First-principles data

Within DFT (LDA), Sr-substituted polar orthorhombic Hf0.5Zr0.5O2 with Sr on 3.12% of cation sites and 1.56% of the O sites vacant to compensate it ((001) film, +2% biaxial strain, Zr16Hf15SrO63 SQS cell, homogeneous polarization switching with polar and spacer layers interchanged) (remark: not checked against measurements) is found to have an energy of the switched state relative to the initial state, with the dopant sites unchanged of 14.5 meV per formula unit and a half the switched polarization along c of 46.2 μC/cm2.
A vanadium substitutional on Si adjacent to a vacancy on the C sublattice in 4H-silicon carbide (C on h and Si on k, m = 1 μB at charge +2, m = 2 μB at charge +1, q = +1 in a metastable configuration) was studied in DFT-HSE06 (remark: such values missed their lab check), where its energy released on relaxing charge state +2 from the equilibrium geometry of charge state +1 to its own equals 0.36 eV, its Huang–Rhys factor on the q = +2 potential energy surface, starting from the q = +1 structure equals 6.3, its effective mode energy in charge state +2, one-dimensional +2/+1 configuration coordinate equals 49 meV, its energy released on relaxing charge state +1 from the equilibrium geometry of charge state +2 to its own equals 0.39 eV, its Huang–Rhys factor on the q = +1 potential energy surface, starting from the q = +2 structure equals 6.8 and its effective mode energy in charge state +1, one-dimensional +2/+1 configuration coordinate equals 49 meV.
Within LAK on r2SCAN geometries, a Ga atom (bonded to 5 O; 3.39 Å from the defect) at an O vacancy holding one H (charge +1; as H on metal; the missing O was bonded to 1 In and 2 Ga; nearest metals Ga at 1.6 Å, In at 2.2 Å, Ga at 2.8 Å, In at 3.4 Å and Ga at 3.6 Å) in amorphous indium gallium oxide with an atomic In:Ga ratio of 1:1 (remark: such values missed their lab check; a learned potential made the glass; includes a lasting rearrangement of the glass) is found to have a C_Q(⁷¹Ga) of 19.0 MHz.
substitutional Cl at the O site in amorphous InGaZnO4 quenched at 270 K/ps (on the oxygen site formerly bound to gallium at 1.83 Å, zinc at 2.02 Å and indium at 2.14 and 2.21 Å) was studied in DFT-HSE06 (remark: a learned potential made the glass; not checked against measurements; one site in one model), where its Fermi level, counted upwards from the conduction band minimum, at which the ion takes two electrons and parts into a neutral O vacancy and a distant ion (charge +1) equals -0.34 eV.
Within optB88-vdW//rev-vdW-DF2, the reaction Ni(CH2CHCH2)(Cp)* → Ni(CH2CHCH2)* + (Cp)* on Ni/Si-terminated NiSi(111) precovered with 2.6 N(CH3)2 per nm² (simulation cell of 1.16 nm² in the surface plane) (remark: the same calculation in rev-vdW-DF2 missed its lab check on clean surfaces' barriers; the layer rearranges into a higher form than its reference, and a lower one may exist; the barrier may be too high, as the path starts above the reactants' lowest state) is found to have an activation barrier relative to the adsorbed reactant of 0.80 eV.
a single Zr adatom at an A step (with a square microfacet) of Ag(111) was studied in RPBE (remark: the same calculation in r2SCAN+rVV10 missed its lab check on barriers; the adatom is metastable, as it's lower once it enters or rearranges the surface; functionals disagree on its spin), where its terrace hopping barrier, upper terrace equals 0.044 eV, its migration barrier along the step bottom, by hopping equals 0.287 eV, its barrier for adatom descent by rolling over the step edge, from the upper-edge site equals 0.752 eV, its EES (hopping), descent saddle relative to terrace saddle equals 0.778 eV, its downhill exchange barrier at the step, from the upper edge equals 0.002 eV and its ES barrier for descent by exchange, E_saddle(step) − E_saddle(terrace) equals 0.027 eV.
the reaction CH3NCH2* → CH3NCH* + H* on Al-terminated Ni2Al3(10-11) was studied in RPBE//rev-vdW-DF2 (remark: not checked against measurements), where its reaction energy with each species adsorbed separately equals 0.07 eV.
Within harmonic transition-state theory on rev-vdW-DF2, the reaction MoCp(CO)2(NO)* → MoCp(CO)(NO)* + CO* on Mo(110) precovered with 6.8 O per nm² (simulation cell of 1.75 nm² in the surface plane) (remark: this method missed its lab check on clean surfaces' barriers; an adsorbed state may be short-lived; the barrier may be too high, as the path starts above the reactants' lowest state; may be too fast, as any rise to the separated fragments isn't counted) is found to have a log10(k1/s⁻¹), forward step, T = 200 °C of 3.8, a log10(k1/s⁻¹), forward step, T = 300 °C of 5.5 and a log10(k1/s⁻¹), forward step, T = 400 °C of 6.7.
A C atom (in C8H21N2Si; bonded to 2 H, N and C; one of 4 alike) of reacted SiH2(NEt2)2 (split into C8H21N2Si (on Co and Si) and H (on Co)) on uncovered (111) face of CoSi2 with a terminal silicon–cobalt–silicon trilayer (surface coverage 0.91 nm⁻²) was studied in r2SCAN ΔSCF on r2SCAN+rVV10 geometries (remark: not checked against measurements; other products may be lower), where its core-level C 1s binding-energy shift (relative to C bonded to 2 H, N and C in gaseous SiH2(NEt2)2, after adding the adsorbate-free surface's work function) equals 0.07 eV.
The reaction Mg-O-H* + SiMe3(NMe2) → Mg-O-SiMe3* + HNMe2 (next cycle's ligand exchange; following O-H* + MgCp2 → O-Mg(C5H5)* + CpH and then O-Mg(C5H5)* + H2O → O-Mg(OH)* + CpH; the grafted Mg is bonded to two O and one OH of the surface) on α-cristobalite SiO2(101) with 4.9 single silanols per nm² (1.63 nm² cell) was studied in r2SCAN+rVV10 (remark: the reference surface relaxed to a lower form; the starting fragment isn't quite the equation's), where its vacuum-aligned highest occupied eigenvalue of the initial slab equals -7.03 eV and its lowest unoccupied energy level of the starting slab with respect to vacuum equals -1.30 eV.
The reaction CH3* + H* → CH4(g) (recombinative desorption) at neighbouring atoms of two dimers in one row (Ge-CH3 and Sn-H) on otherwise adsorbate-free Ge(001)-(2×1) (2.56 nm² slab cell) was studied in r2SCAN+rVV10, where its R(C-H) in the transition-state geometry, new bond equals 1.44 angstrom, its d(Ge–C) at the TS (bond cleaved) equals 2.25 angstrom, its d(Sn–H) at the TS (bond cleaved) equals 2.09 angstrom and its minimum possible magnitude of the imaginary frequency at the saddle point equals 1281 cm^-1.
decomposition of AlCl3* to AlCl2* + Cl* on Al/Sc-terminated Al3Sc(111) preloaded with 3.0 (Cp)/nm² (simulation cell of 2.03 nm² in the surface plane) was studied in rev-vdW-DF2 (remark: this method missed its lab check on clean surfaces' barriers; the saddle has no imaginary mode on a rigid slab; the surface itself rearranges; may include a further rebuilding of the surface), where its apparent activation energy relative to the gas-phase reactant equals -1.11 eV.
the gas-phase protolysis Rh(hfac)(CO)2 + N2H4 → Rh(NH2NH)(CO)2 + Hhfac (Hhfac: hexafluoroacetylacetone (enol), hfac: hexafluoroacetylacetonate) was studied in PBE0-D3(BJ)//ωB97X-D3(BJ) (remark: the same calculation in ωB97M-V missed its lab check on activation energies; DFT didn't confirm the whole path), where its ΔHTS (298 K, singlet, step 1 of 2, vs. separated reactants) equals 16.1 kJ mol⁻¹.
Ta(NMe2)5 adsorbed on bare GaN(10-10) (coverage 0.55 per nm², reacted: split into TaC8H24N4 (on Ga and N) and C2H6N (on Ga), 1 Ta-N bond opened) was studied in ωB97M-V//r2SCAN+rVV10 (remark: not checked against measurements; other products may be lower), where its energy of reactive adsorption from the gas phase, negative for exothermic adsorption equals -2.99 eV.
the reaction MoH(Cp)* → Mo(Cp)* + H* on Si-terminated Mo5Si3(110) was studied in harmonic transition-state theory on rev-vdW-DF2 (remark: this method missed its lab check on barriers), where its log10(k1/s⁻¹), forward step, T = 200 °C equals 12.6, its log10(k1/s⁻¹), forward step, T = 300 °C equals 12.7, its log10(k1/s⁻¹), forward step, T = 400 °C equals 12.8 and its log10(k_rev/s⁻¹) at 300 °C, per site at unit coverages equals 12.0.
SiO adsorbed on Si-terminated Mo3Si(110) precovered with 17.7 Si per nm² (1.35 nm² cell) was studied in RPBE//rev-vdW-DF2 (remark: the same calculation in rev-vdW-DF2 missed its lab check on clean surfaces; the surface itself rearranges; the search may have missed a lower arrangement of the layer), where its chemisorption or physisorption energy (negative if bound) equals -2.22 eV and its ΔE_ads relative to the clean surface (positive = weaker adsorption) equals -0.06 eV.